Relaxed structures from a DFT study of these cases:
- an N vacancy with added 2 F near the interface of SiO2 on GaN(1-100)
- an N vacancy near the interface of SiO2 on GaN(1-100)

They can include metastable forms and reference structures, such as a clean host or a free molecule. Learned potentials proposed many of the starting structures, and made any amorphous part.

A periodic cell (F2Ga80H4N79O70Si35, charge +1), relaxed in r2SCAN:
270
Lattice="12.7344 0 0 0 10.3688 0 -0.7418 0.9081 25.2844" pbc="T T T"
N 10.87 4.679 0.426
Ga 10.905 2.708 0.582
N 4.547 4.852 0.57
Ga 10.926 7.911 0.626
Ga 1.387 8.031 0.642
N 10.853 9.866 0.632
N 1.472 10.016 0.603
Ga 1.4 2.783 0.66
N 7.682 4.61 0.682
N 1.381 4.737 0.656
Ga 7.741 8.019 0.664
Ga 4.587 2.894 0.772
Ga 4.546 8.074 0.802
N 4.62 10.025 0.813
Ga 7.732 2.7 0.928
N 7.7 9.993 0.879
Ga 12.521 0.226 1.478
Ga 9.315 5.355 1.532
Ga 12.47 5.41 1.461
N 12.514 2.175 1.565
Ga 6.146 5.433 1.617
Ga 2.959 5.475 1.571
N 9.335 7.303 1.614
N 12.531 7.361 1.591
Ga 9.35 0.202 1.702
Ga 2.99 0.288 1.683
N 9.403 2.146 1.715
N 2.981 2.238 1.668
N 2.925 7.415 1.68
N 6.16 7.377 1.661
Ga 6.151 0.272 1.814
N 6.107 2.211 1.81
N 12.51 4.78 3.346
Ga 12.52 2.819 3.399
N 2.978 4.812 3.422
N 9.35 4.771 3.41
Ga 9.356 7.968 3.443
Ga 12.53 8.004 3.414
N 12.537 9.968 3.365
Ga 9.381 2.82 3.504
Ga 2.974 2.858 3.485
N 6.153 4.807 3.471
Ga 2.951 8.027 3.496
Ga 6.169 8.004 3.494
N 9.361 9.926 3.511
N 2.978 9.985 3.493
Ga 6.155 2.859 3.582
N 6.16 9.953 3.591
Ga 1.359 5.43 4.323
Ga 10.951 5.418 4.33
Ga 7.78 0.233 4.429
Ga 10.972 0.224 4.36
Ga 1.362 0.252 4.352
Ga 4.556 0.255 4.437
N 1.366 2.208 4.372
N 4.547 2.208 4.445
N 7.781 2.192 4.434
N 10.971 2.181 4.404
Ga 4.555 5.447 4.382
Ga 7.771 5.424 4.368
N 1.36 7.381 4.403
N 4.556 7.392 4.409
N 7.767 7.368 4.401
N 10.959 7.367 4.381
Ga 1.381 2.845 6.203
Ga 10.961 2.838 6.222
N 1.381 4.799 6.189
N 4.579 4.804 6.231
N 7.78 4.793 6.222
N 10.958 4.793 6.197
Ga 1.388 8.026 6.226
Ga 4.577 8.027 6.237
Ga 7.771 8.019 6.224
Ga 10.97 8.016 6.21
N 1.388 9.982 6.203
N 10.969 9.97 6.213
Ga 7.785 2.84 6.252
Ga 4.575 2.851 6.255
N 4.573 9.977 6.261
N 7.778 9.97 6.26
Ga 2.974 0.256 7.132
N 2.971 2.209 7.138
Ga -0.197 5.437 7.136
Ga 2.972 5.439 7.122
Ga 6.186 5.438 7.135
Ga 9.377 5.428 7.137
N 9.374 7.379 7.127
Ga -0.187 10.618 7.132
Ga 6.176 10.619 7.145
Ga 9.379 10.62 7.131
N -0.195 2.205 7.158
N 6.184 2.207 7.158
N 9.377 2.206 7.178
N -0.181 7.389 7.189
N 2.982 7.391 7.165
N 6.173 7.389 7.16
Ga 9.373 8.035 8.93
Ga -0.192 2.859 8.974
Ga 2.998 2.854 8.951
Ga 6.201 2.855 8.979
Ga 9.371 2.853 9.01
N -0.192 4.816 9.004
N 2.982 4.809 8.974
N 6.204 4.809 8.987
N 9.389 4.801 9.001
Ga -0.153 8.034 9.023
Ga 3.018 8.041 8.988
Ga 6.183 8.033 8.989
N -0.177 9.983 8.979
N 2.994 9.987 8.968
N 6.183 9.982 8.979
N 9.378 9.99 8.973
N 1.405 2.203 9.859
N 4.599 2.205 9.86
Ga 7.801 5.426 9.924
Ga 1.403 5.461 9.91
Ga 4.592 5.455 9.864
N 7.802 7.382 9.872
N 10.952 7.383 9.892
Ga 1.417 10.613 9.888
Ga 4.586 10.616 9.886
Ga 7.771 10.64 9.871
Ga 10.969 10.65 9.866
N 7.777 2.226 9.951
N 10.967 2.233 9.952
Ga 10.96 5.427 9.96
N 1.47 7.41 10.004
N 4.588 7.406 9.961
Ga 1.433 2.847 11.647
Ga 10.821 8.104 11.633
Ga 4.605 2.865 11.655
N 4.599 4.824 11.679
Ga 7.808 8.052 11.661
N 1.444 9.959 11.72
N 4.573 9.979 11.71
N 7.766 9.995 11.685
N 10.955 9.994 11.691
Ga 10.989 2.834 11.802
Ga 7.76 2.857 11.802
N 1.397 4.84 11.753
N 7.831 4.801 11.788
Ga 4.645 8.046 11.812
Ga 1.65 8.081 11.835
N 10.954 4.816 11.857
F -0.18 7.269 12.206
N 3.013 2.24 12.535
N -0.102 2.085 12.628
Ga 6.191 5.394 12.649
N 6.291 7.35 12.613
Ga -0.169 10.478 12.648
Ga 9.347 10.616 12.619
N 6.144 2.165 12.711
N 9.377 2.175 12.671
Ga 3.039 5.424 12.672
N 9.392 7.44 12.705
Ga 3.021 10.636 12.718
Ga 6.169 10.573 12.659
Ga -0.158 5.194 12.823
Ga 9.356 5.448 12.842
N 3.115 7.402 13.06
H 9.385 2.454 13.656
O -0.205 9.29 14.04
Si 2.98 2.873 14.183
O 6.05 4.437 14.183
O 2.923 4.461 14.175
O 6.088 9.561 14.179
O 9.275 9.79 14.214
H 2.909 10.243 14.181
Si 0.123 2.618 14.29
Si 5.845 2.861 14.324
O -0.224 4.181 14.316
Si 6.367 7.99 14.262
Si 9.256 8.196 14.329
F 0.072 6.772 14.539
O 9.281 5.164 14.635
O 1.621 2.267 14.819
O 4.366 2.372 14.827
O 5.179 7.082 14.903
Si 3.616 7.546 14.897
O 7.825 7.662 14.906
O 11.855 1.67 15.117
Si 12.123 8.161 15.073
O 10.56 7.747 15.163
O 6.806 2.185 15.395
O 2.696 6.541 15.758
O 3.757 8.934 15.752
O 10.156 3.272 16.141
Si 9.292 4.638 16.159
Si 11.279 2.216 16.53
O -0.038 8.406 16.529
O 7.861 4.131 16.711
Si 7.236 2.655 16.887
O 10.71 0.959 17.348
O 8.12 1.371 17.264
O -0.277 2.958 17.334
O 9.828 5.643 17.311
Si 2.584 6.37 17.39
Si 3.702 9.134 17.387
O 2.457 10.164 17.522
O 1.028 6.421 17.842
O 6.124 2.86 18.02
O 3.276 5.034 17.975
Si 0.038 7.699 17.991
O 3.342 7.668 17.978
Si 9.332 0.952 18.204
O 4.97 9.587 18.309
O 11.353 7.28 18.556
Si 10.042 6.372 18.743
O 9.157 9.842 18.747
Si 0.25 2.635 18.832
Si 1.519 10.156 18.844
O 0.6 1.074 18.911
O 0.617 8.829 18.96
O 1.5 3.548 19.132
O 8.794 7.322 19.14
O 9.394 2.112 19.332
O 3.99 2.807 19.345
Si 2.991 4.065 19.263
Si 5.579 2.559 19.507
Si 8.582 8.779 19.809
Si 5.614 9.838 19.819
O 5.923 1.049 19.926
O 11.85 2.968 19.909
O 10.321 5.405 20.017
O 7.001 9.025 20.004
O 2.546 10.074 20.062
Si 10.514 2.295 20.492
O 6.204 3.503 20.672
O 3.095 4.836 20.665
O 3.221 7.396 20.721
O 10.884 0.802 20.952
O 5.432 5.965 21.146
Si 3.114 8.97 21.088
O 4.683 9.425 21.099
O 8.073 5.272 21.238
O 9.454 8.952 21.182
Si 9.65 4.929 21.416
Si 3.82 6.063 21.388
Si 6.544 4.834 21.521
O 9.896 3.328 21.566
O 12.053 8.886 21.818
Si 10.705 9.802 21.796
O 2.03 8.978 22.268
O 10.312 5.627 22.754
Si 0.546 9.193 22.86
O 3.443 5.965 22.979
O 6.475 4.697 23.146
O 0.305 10.794 23.145
O 10.504 10.354 23.3
O 2.635 0.876 23.816
O 8.215 11.051 23.799
O 8.232 6.515 23.905
O 5.435 11.097 23.875
Si 9.837 6.403 24.106
O 5.606 6.879 24.142
Si 6.826 5.843 24.231
O 0.473 8.346 24.227
Si 9.754 1.007 24.266
Si 1.097 1.253 24.252
Si 4.006 6.679 24.309
O 10.382 7.876 24.349
O 10.13 2.566 24.359
O 0.782 2.817 24.351
H 7.1 8.724 24.445
Si 6.871 1.192 24.521
Si 4.029 1.309 24.481
O 4.061 2.905 24.518
O 3.449 8.156 24.512
O 6.992 2.767 24.635
H 0.664 6.002 24.98

A periodic cell (F2Ga80H4N79O70Si35, charge +1), relaxed in r2SCAN:
270
Lattice="12.7344 0 0 0 10.3688 0 -0.7418 0.9081 25.2844" pbc="T T T"
N 10.899 4.7 0.419
Ga 10.913 2.725 0.589
N 4.575 4.838 0.625
Ga 10.937 7.931 0.648
Ga 1.398 8.036 0.618
N 10.864 9.882 0.64
N 1.477 10.025 0.6
Ga 1.41 2.79 0.673
N 7.717 4.601 0.704
N 1.4 4.742 0.663
Ga 7.75 8.01 0.68
Ga 4.602 2.881 0.794
Ga 4.558 8.064 0.808
N 4.633 10.014 0.823
Ga 7.743 2.69 0.938
N 7.71 9.979 0.896
Ga 12.53 0.232 1.482
Ga 9.342 5.355 1.54
Ga 12.486 5.417 1.462
N 12.521 2.181 1.569
Ga 6.175 5.422 1.644
Ga 2.971 5.475 1.585
N 9.348 7.302 1.624
N 12.55 7.367 1.589
Ga 9.359 0.204 1.711
Ga 2.997 0.279 1.684
N 9.416 2.147 1.725
N 2.989 2.229 1.675
N 2.928 7.415 1.676
N 6.171 7.365 1.676
Ga 6.161 0.261 1.826
N 6.121 2.199 1.826
N 12.509 4.776 3.345
Ga 12.516 2.814 3.403
N 2.973 4.801 3.43
N 9.352 4.764 3.417
Ga 12.533 7.999 3.414
N 12.533 9.963 3.368
Ga 2.971 2.847 3.49
Ga 9.378 2.813 3.513
N 6.155 4.793 3.489
Ga 2.945 8.018 3.494
Ga 6.165 7.992 3.505
Ga 9.354 7.962 3.452
N 9.357 9.918 3.519
N 2.971 9.975 3.494
Ga 6.155 2.845 3.595
N 6.155 9.94 3.603
Ga 1.354 5.419 4.324
Ga 10.95 5.409 4.332
Ga 1.356 0.242 4.354
Ga 4.546 0.241 4.44
Ga 7.775 0.219 4.437
Ga 10.968 0.214 4.364
N 1.361 2.196 4.374
N 4.541 2.193 4.45
N 7.78 2.177 4.442
N 10.969 2.17 4.408
Ga 4.55 5.434 4.385
Ga 7.771 5.412 4.376
N 1.357 7.37 4.406
N 4.546 7.378 4.41
N 7.766 7.355 4.408
N 10.961 7.358 4.382
Ga 1.365 2.826 6.204
Ga 10.944 2.819 6.224
N 1.364 4.78 6.186
N 4.559 4.784 6.23
N 7.761 4.772 6.225
N 10.94 4.774 6.195
Ga 1.371 8.009 6.228
Ga 4.55 8.009 6.237
Ga 7.754 7.999 6.231
Ga 10.957 7.998 6.212
N 1.369 9.964 6.204
N 10.951 9.951 6.215
Ga 4.554 2.832 6.258
Ga 7.767 2.82 6.257
N 7.758 9.95 6.267
N 4.547 9.958 6.263
N 2.951 2.186 7.142
Ga 2.952 5.419 7.116
Ga 6.163 5.415 7.133
Ga 9.356 5.405 7.13
Ga 12.52 5.415 7.129
N 6.146 7.365 7.148
N 9.363 7.356 7.13
Ga -0.206 10.596 7.133
Ga 2.951 10.603 7.138
Ga 6.15 10.598 7.143
Ga 9.361 10.595 7.134
N 6.163 2.184 7.158
N 9.36 2.18 7.177
N 12.522 2.181 7.155
N -0.197 7.366 7.193
N 2.955 7.371 7.176
Ga 9.345 8.003 8.935
Ga -0.222 2.826 8.97
Ga 2.965 2.826 8.955
Ga 6.163 2.827 8.978
Ga 9.338 2.82 9.005
N -0.219 4.784 8.989
N 2.954 4.782 8.961
N 6.165 4.779 8.982
N 9.35 4.769 8.986
Ga -0.18 8.008 9.027
Ga 2.973 8.016 9.004
Ga 6.135 8.005 8.971
N -0.208 9.952 8.978
N 2.956 9.959 8.975
N 6.139 9.953 8.973
N 9.346 9.956 8.976
N 7.752 7.343 9.83
N 1.369 2.167 9.861
N 4.564 2.175 9.866
N 7.74 2.195 9.945
N 10.933 2.187 9.939
Ga 1.378 5.432 9.888
Ga 4.556 5.426 9.861
Ga 7.762 5.389 9.914
Ga 10.922 5.39 9.923
N 10.941 7.347 9.907
Ga 1.378 10.579 9.896
Ga 4.548 10.586 9.892
Ga 7.729 10.612 9.855
Ga 10.939 10.605 9.87
N 1.418 7.384 10.044
N 4.545 7.378 9.96
Ga 1.391 2.813 11.645
Ga 7.717 8.019 11.604
Ga 10.781 8.053 11.649
Ga 4.56 2.834 11.663
N 1.379 4.798 11.71
N 4.551 4.792 11.671
N 1.386 9.937 11.733
N 4.52 9.95 11.72
N 10.927 9.946 11.704
N 7.703 9.962 11.659
Ga 7.705 2.813 11.8
Ga 10.927 2.789 11.778
N 7.779 4.753 11.778
N 10.892 4.762 11.793
Ga 4.58 8.016 11.812
Ga 1.591 8.057 11.885
N 2.965 2.219 12.541
F -0.21 7.172 12.482
N -0.169 2.104 12.648
Ga 6.141 5.359 12.634
N 6.22 7.314 12.589
N 9.275 7.371 12.583
Ga 9.289 10.564 12.594
N 6.095 2.13 12.728
N 9.325 2.122 12.655
Ga -0.213 5.144 12.689
Ga 2.994 5.395 12.67
Ga -0.212 10.492 12.677
Ga 6.122 10.538 12.663
Ga 2.969 10.617 12.727
Ga 9.319 5.396 12.805
N 3.055 7.368 13.084
H 9.344 2.402 13.639
O -0.191 9.384 14.117
Si 2.923 2.858 14.19
O 2.891 4.448 14.181
O 5.995 4.416 14.175
Si 6.327 7.938 14.241
Si 9.178 8.09 14.203
O 6.088 9.517 14.178
O 9.178 9.689 14.157
H 2.843 10.244 14.189
Si 0.054 2.704 14.295
Si 5.791 2.841 14.341
O -0.178 4.3 14.272
O 9.43 5.046 14.582
O 1.541 2.274 14.801
O 4.308 2.348 14.835
O 7.786 7.534 14.844
O 10.583 7.586 14.787
O 5.138 7.063 14.91
Si 3.576 7.528 14.92
O 11.702 1.887 15.161
Si 11.761 8.603 15.269
O 6.755 2.204 15.431
O 3.713 8.966 15.694
O 2.729 6.542 15.873
O -0.024 7.6 16.085
Si 9.398 4.789 16.18
F 11.017 9.589 16.237
O 10.458 3.642 16.569
O 7.952 4.206 16.583
Si 11.428 2.395 16.687
Si 7.324 2.756 16.845
O 8.331 1.556 17.166
O 9.707 5.978 17.239
O 0.117 2.845 17.294
Si 3.883 9.233 17.315
Si 2.747 6.49 17.524
O 10.854 1.244 17.637
O 2.76 10.362 17.614
Si 0.07 7.708 17.706
O 0.35 9.286 17.907
O 6.293 2.974 18.047
O 3.623 7.772 17.971
O 3.413 5.155 18.133
O 1.251 6.678 18.106
O 5.25 9.697 18.072
Si 9.378 1.123 18.283
O 11.468 7.362 18.508
Si 1.497 10.152 18.611
Si 10.093 6.545 18.713
O 9.082 10.004 18.75
Si 0.445 2.664 18.873
O 0.951 1.17 19.168
O 1.579 3.702 19.242
O 8.877 7.485 19.199
O 4.088 2.812 19.263
Si 3.113 4.092 19.335
O 9.317 2.2 19.493
Si 5.68 2.61 19.49
O 11.878 3.015 19.736
Si 5.651 9.908 19.663
Si 8.583 8.929 19.841
O 1.977 9.204 19.787
O 6.025 1.092 19.869
O 10.374 5.518 19.949
O 6.981 9.067 20.065
Si 10.598 2.389 20.481
O 6.263 3.519 20.701
O 4.415 9.58 20.676
O 3.309 4.681 20.811
O 11.012 0.908 20.948
O 3.314 7.25 20.857
Si 3 8.816 20.936
O 8.17 5.278 21.224
O 9.476 9.131 21.192
O 5.552 5.977 21.259
Si 9.766 5.033 21.377
Si 3.946 5.954 21.522
O 10.123 3.464 21.582
Si 6.662 4.827 21.558
O -0.631 8.955 21.784
Si 10.777 9.911 21.785
O 2.116 9.08 22.249
O 10.377 5.763 22.722
Si 0.609 9.245 22.823
O 3.506 5.844 23.088
O 0.344 10.837 23.124
O 6.618 4.672 23.181
O 10.561 10.431 23.295
O 2.65 0.9 23.839
O 8.233 11.031 23.816
O 8.271 6.561 23.932
O 5.448 11.075 23.884
Si 9.878 6.46 24.104
O 5.642 6.848 24.17
O 0.529 8.385 24.185
Si 9.766 1.029 24.275
Si 1.113 1.279 24.257
Si 6.886 5.843 24.257
O 10.109 2.593 24.367
O 0.79 2.84 24.358
Si 4.047 6.643 24.371
O 10.418 7.93 24.365
Si 6.884 1.167 24.535
Si 4.051 1.307 24.494
O 4.102 2.902 24.539
O 3.476 8.118 24.528
H 7.089 8.726 24.458
O 6.996 2.739 24.657
H 0.688 5.997 24.983

A periodic cell (F2Ga80H4N79O70Si35, charge +2, net moment 1 μB), relaxed in r2SCAN:
270
Lattice="12.7344 0 0 0 10.3688 0 -0.7418 0.9081 25.2844" pbc="T T T"
N 10.891 4.699 0.415
Ga 10.91 2.72 0.576
N 4.586 4.851 0.614
Ga 10.96 7.937 0.647
Ga 1.395 8.036 0.613
N 10.86 9.878 0.639
N 1.471 10.025 0.598
Ga 1.405 2.793 0.662
N 7.715 4.607 0.7
N 1.399 4.744 0.654
Ga 4.595 2.888 0.775
Ga 7.736 8.029 0.824
Ga 4.532 8.079 0.818
N 4.624 10.02 0.824
Ga 7.738 2.693 0.917
N 7.698 9.968 0.892
Ga 12.532 0.234 1.484
Ga 9.347 5.332 1.54
Ga 12.488 5.413 1.463
N 12.514 2.182 1.559
Ga 2.968 5.474 1.58
N 9.35 7.293 1.616
N 12.551 7.364 1.594
Ga 9.369 0.212 1.709
Ga 2.983 0.287 1.683
N 9.405 2.148 1.714
N 2.988 2.236 1.663
Ga 6.169 5.407 1.653
N 2.921 7.414 1.679
N 6.157 7.363 1.685
Ga 6.137 0.275 1.83
N 6.121 2.205 1.813
N 12.505 4.774 3.34
Ga 12.512 2.814 3.399
N 2.97 4.803 3.421
N 9.348 4.765 3.414
Ga 12.535 8.002 3.417
N 12.527 9.963 3.365
Ga 2.966 2.849 3.485
Ga 9.372 2.81 3.511
N 6.151 4.793 3.49
Ga 2.933 8.021 3.498
Ga 6.148 8.001 3.537
Ga 9.354 7.972 3.482
N 9.349 9.92 3.511
N 2.965 9.976 3.49
Ga 6.151 2.844 3.594
N 6.149 9.943 3.599
Ga 1.351 5.417 4.326
Ga 10.95 5.402 4.335
Ga 1.351 0.243 4.358
Ga 4.534 0.245 4.445
Ga 7.769 0.225 4.441
Ga 10.968 0.217 4.366
N 1.358 2.197 4.366
N 4.537 2.195 4.442
N 7.775 2.178 4.437
N 10.962 2.17 4.4
Ga 4.54 5.429 4.39
Ga 7.767 5.407 4.382
N 1.351 7.368 4.406
N 4.536 7.376 4.41
N 7.76 7.354 4.402
N 10.956 7.354 4.375
Ga 1.36 2.824 6.204
Ga 10.939 2.817 6.225
N 1.359 4.778 6.181
N 4.554 4.782 6.227
N 7.756 4.771 6.222
N 10.935 4.772 6.19
Ga 1.365 8.008 6.233
Ga 4.542 8.008 6.248
Ga 7.748 7.999 6.243
Ga 10.952 7.998 6.221
N 10.945 9.949 6.209
N 1.364 9.962 6.201
Ga 4.549 2.83 6.26
Ga 7.762 2.819 6.261
N 7.753 9.948 6.261
N 4.542 9.956 6.259
N 2.946 2.184 7.137
N 12.517 2.179 7.149
Ga 2.946 5.415 7.121
Ga 6.157 5.411 7.138
Ga 9.352 5.402 7.136
Ga 12.516 5.411 7.132
N 6.141 7.362 7.144
N 9.357 7.354 7.126
Ga -0.21 10.595 7.137
Ga 2.944 10.601 7.142
Ga 6.144 10.597 7.147
Ga 9.357 10.594 7.138
N 6.157 2.182 7.154
N 9.354 2.179 7.173
N -0.204 7.363 7.189
N 2.949 7.368 7.174
Ga 9.341 7.999 8.941
Ga -0.227 2.823 8.972
Ga 2.96 2.822 8.959
Ga 6.158 2.824 8.982
Ga 9.333 2.816 9.009
N -0.224 4.78 8.985
N 2.949 4.778 8.958
N 6.16 4.775 8.979
N 9.345 4.766 8.983
Ga -0.185 8.004 9.031
Ga 2.967 8.012 9.01
Ga 6.129 8.001 8.977
N -0.214 9.949 8.974
N 6.134 9.95 8.97
N 2.952 9.956 8.972
N 9.341 9.953 8.972
N 7.747 7.338 9.828
N 1.364 2.163 9.858
N 4.56 2.171 9.865
N 7.735 2.191 9.943
N 10.928 2.183 9.936
Ga 1.373 5.428 9.891
Ga 4.551 5.421 9.865
Ga 7.757 5.384 9.918
Ga 10.918 5.386 9.927
N 10.935 7.343 9.905
Ga 1.373 10.575 9.899
Ga 4.543 10.583 9.896
Ga 7.725 10.608 9.858
Ga 10.935 10.601 9.873
N 1.412 7.38 10.042
N 4.54 7.374 9.958
Ga 1.385 2.808 11.647
Ga 7.713 8.014 11.608
Ga 4.557 2.828 11.668
N 1.373 4.793 11.708
N 4.546 4.787 11.671
Ga 10.778 8.048 11.653
N 1.381 9.932 11.731
N 4.516 9.944 11.719
N 10.923 9.941 11.701
N 7.699 9.956 11.657
Ga 7.7 2.808 11.805
Ga 10.923 2.784 11.78
N 7.774 4.747 11.777
N 10.887 4.757 11.79
Ga 4.574 8.011 11.818
Ga 1.585 8.053 11.892
N 2.96 2.213 12.54
F -0.215 7.167 12.473
N -0.174 2.099 12.647
Ga 6.136 5.354 12.638
N 6.215 7.309 12.588
N 9.271 7.366 12.582
Ga 9.285 10.559 12.595
N 6.092 2.124 12.732
N 9.321 2.117 12.653
Ga -0.218 5.138 12.691
Ga 2.989 5.39 12.672
Ga -0.217 10.488 12.68
Ga 6.119 10.533 12.666
Ga 2.964 10.613 12.727
Ga 9.314 5.392 12.807
N 3.05 7.363 13.083
H 9.341 2.395 13.638
O -0.189 9.372 14.111
Si 2.917 2.853 14.191
O 2.884 4.443 14.182
O 5.989 4.41 14.175
Si 6.323 7.932 14.242
Si 9.175 8.085 14.205
O 6.084 9.51 14.177
O 9.171 9.684 14.156
H 2.84 10.23 14.188
Si 0.049 2.699 14.297
Si 5.785 2.837 14.348
O -0.182 4.295 14.272
O 9.429 5.043 14.581
O 1.535 2.265 14.799
O 4.301 2.34 14.833
O 7.783 7.527 14.843
O 10.582 7.583 14.785
O 5.133 7.056 14.908
Si 3.572 7.524 14.926
O 11.697 1.884 15.164
Si 11.759 8.599 15.27
O 6.741 2.204 15.448
O 3.713 8.964 15.695
O 2.726 6.539 15.879
O -0.028 7.597 16.09
Si 9.393 4.788 16.178
F 11.018 9.594 16.231
O 10.448 3.638 16.569
O 7.944 4.212 16.581
Si 11.425 2.397 16.688
Si 7.321 2.762 16.855
O 8.33 1.562 17.171
O 9.708 5.978 17.238
O 0.113 2.857 17.293
Si 3.88 9.237 17.315
Si 2.744 6.492 17.53
O 10.856 1.246 17.643
O 2.756 10.366 17.611
Si 0.067 7.706 17.71
O 0.347 9.284 17.911
O 3.616 7.779 17.977
O 6.308 2.986 18.072
O 3.415 5.162 18.145
O 1.248 6.678 18.113
O 5.245 9.702 18.076
Si 9.378 1.122 18.282
O 11.464 7.363 18.515
Si 1.492 10.159 18.606
Si 10.09 6.544 18.71
O 9.082 10.001 18.745
Si 0.445 2.672 18.87
O 0.945 1.176 19.161
O 8.871 7.479 19.202
O 4.091 2.816 19.274
O 1.58 3.706 19.25
Si 3.113 4.095 19.341
O 9.317 2.189 19.503
Si 5.681 2.611 19.504
O 11.879 3.02 19.738
Si 5.649 9.91 19.665
Si 8.58 8.927 19.832
O 1.972 9.223 19.795
O 6.023 1.093 19.883
O 10.368 5.516 19.951
O 6.98 9.069 20.068
Si 10.603 2.386 20.48
O 6.253 3.513 20.733
O 4.419 9.578 20.685
O 3.315 4.683 20.822
O 3.306 7.254 20.855
Si 2.999 8.822 20.931
O 11.024 0.909 20.957
O 8.169 5.272 21.246
O 9.474 9.13 21.188
O 5.562 5.992 21.252
Si 9.765 5.024 21.373
Si 3.956 5.964 21.508
O 10.127 3.459 21.587
Si 6.658 4.833 21.562
O -0.634 8.943 21.787
Si 10.779 9.905 21.772
O 2.119 9.075 22.256
O 10.359 5.757 22.732
Si 0.61 9.235 22.819
O 3.558 5.864 23.091
O 0.333 10.825 23.128
O 6.604 4.713 23.201
O 10.55 10.416 23.291
O 2.64 0.902 23.838
O 8.217 10.973 23.831
O 5.439 11.048 23.887
O 8.265 6.635 23.952
Si 9.879 6.469 24.103
O 5.674 6.937 24.196
O 0.532 8.376 24.187
Si 9.758 1.01 24.268
Si 1.1 1.277 24.25
Si 6.89 5.883 24.261
O 10.07 2.579 24.361
O 0.778 2.838 24.352
Si 4.067 6.677 24.369
O 10.435 7.932 24.371
Si 6.871 1.158 24.52
Si 4.042 1.301 24.488
O 4.121 2.895 24.531
O 3.483 8.146 24.53
H 7.185 8.703 24.525
O 7.004 2.725 24.639
H 0.683 6.003 24.976
